DFT results

| Crystal | System | Functional | Remark | Reaction energy from total electronic energies [eV] | Reaction free energy at 200 °C with each gas at 1 bar [eV] | Reaction free energy at 300 °C with each gas at 1 bar [eV] | Reaction free energy at 400 °C with each gas at 1 bar [eV] |
|---|---|---|---|---|---|---|---|
| reaction Ru(PF3)5(g) + 15/2 H2(g) + 5 NH3(g) → Ru(s) + 5/2 N2(g) + 5 PH3(g) + 15 HF(g) | - | RPBE//rev-vdW-DF2 | this method missed its lab check, putting depositions too far uphill | 10.69 | 2.99 | 1.51 | 0.04 |
| reaction 1/2 IrAl(s) + Al(C2H5)3(g) → 1/2 IrAl3(s) + 9/4 C(s) + 15/4 CH4(g) | - | r2SCAN+rVV10//rev-vdW-DF2 | this method missed its lab check, putting depositions too far uphill | -2.70 | -4.21 | -4.49 | -4.76 |
| the reaction 2 Ru(chd)(CO)3(g) + 3 SiH4(g) → Ru2Si3(s) + 2 C6H6(g) + 6 CO(g) + 8 H2(g) | chd: 1,3-cyclohexadiene | r2SCAN+rVV10//rev-vdW-DF2 | this method missed its lab check, putting depositions too far uphill | 2.11 | -5.51 | -6.89 | -8.28 |
| reaction CoCl2(g) + CH3OH(g) → Co(s) + HCHO(g) + 2 HCl(g) | - | r2SCAN+rVV10//rev-vdW-DF2 | this method missed its lab check, putting depositions too far uphill | 0.43 | -0.26 | -0.36 | -0.45 |
| IrH(PF3)4(g)/AlH(CH3)2(g) process that deposits one formula unit of solid IrAl and evolves 4 PF3(g) and 2 CH4(g) | - | optB88-vdW//rev-vdW-DF2 | this method missed its lab check, putting depositions too far uphill | -1.53 | -4.18 | -4.71 | -5.23 |
| reaction 4 RuAl(s) + Ru(acac)2(CO)2(g) → 2 Al2O3(s) + 5 Ru(s) + 17/2 C(s) + 7/2 CH4(g) | acac: acetylacetonate | rev-vdW-DF2 | this method missed its lab check, putting depositions too far uphill | -18.55 | -19.09 | -19.15 | -19.19 |
| reaction Co(iPr-amd)2(g) + 3/2 Al(CH3)2Cl(g) → CoAl(s) + 1/2 AlCl3(g) + 17/6 CH3CHCH2(g) + 2 CH3CN(g) + 2 HCN(g) + 9/2 CH4(g) | iPr-amd: N,N'-diisopropylacetamidinate | RPBE//rev-vdW-DF2 | this method missed its lab check, putting depositions too far uphill | 0.61 | -6.89 | -8.29 | -9.66 |
| the reaction Ni(CO)4(g) + 2 SiH3N(CH3)2(g) → NiSi2(s) + 2 HN(CH3)2(g) + 4 CO(g) + 2 H2(g) | - | optB88-vdW//rev-vdW-DF2 | this method missed its lab check, putting depositions too far uphill | 2.24 | -0.86 | -1.48 | -2.09 |
| reaction Mo(PF3)6(g) + 18 chd(g) → Mo(s) + 18 C6H6(g) + 6 PH3(g) + 18 HF(g) | chd: 1,3-cyclohexadiene | r2SCAN+rVV10//rev-vdW-DF2 | this method missed its lab check, putting depositions too far uphill | 10.42 | -7.19 | -10.35 | -13.54 |
| reaction Rh(acac)(CO)2(g) + 21/2 O3(g) → Rh(s) + 4 CO2(g) + 3 CO(g) + 21/2 O2(g) + 7/2 H2O(g) | acac: acetylacetonate | optB88-vdW//rev-vdW-DF2 | this method missed its lab check, putting depositions too far uphill | -33.33 | -39.93 | -41.29 | -42.63 |
| reaction 1/2 [Cu(iPr-amd)]2(g) + 3 Al(CH3)3(g) → CuAl2(s) + Al(iPr-amd)(CH3)2(g) + 7/4 C2H4(g) + 7/2 CH4(g) | iPr-amd: N,N'-diisopropylacetamidinate | optB88-vdW//rev-vdW-DF2 | this method missed its lab check, putting depositions too far uphill | -2.79 | -3.79 | -4.01 | -4.21 |
| reaction 1/2 [CoCl2]2(g) + 5/2 SiH3N(CH3)2(g) → CoSi2(s) + 1/2 SiCl4(g) + 5/2 HN(CH3)2(g) + 5/2 H2(g) | - | rev-vdW-DF2 | this method missed its lab check, putting depositions too far uphill | -3.42 | -4.37 | -4.58 | -4.79 |